Computed values

Crystal & Case & Method & Remark & Shift of the onset of the O K-edge absorption (relative to the same atom without the defect) [eV] & Shift of the centroid of the O K-edge absorption (relative to the same atom without the defect) [eV] \\
\hline
low-density amorphous structure of InGaZnO$_4$ at 5.24 grams per cubic centimetre & O atom (neighbours Zn at 2.01 Å (which has 4 O), Zn at 2.01 Å (4 O), In at 2.15 Å (6 O), In at 2.24 Å (6 O); 2.38 Å from the defect) at an O vacancy (charge +2; the missing O was bonded to 2 In and 1 Zn; nearest metals In at 2.0 Å, In at 2.1 Å, Zn at 2.3 Å, Ga at 3.1 Å and Zn at 3.2 Å) & r²SCAN with half a core hole & such values missed their lab check; a learned potential made the glass; includes a lasting rearrangement of the glass & -0.16 & -0.35 \\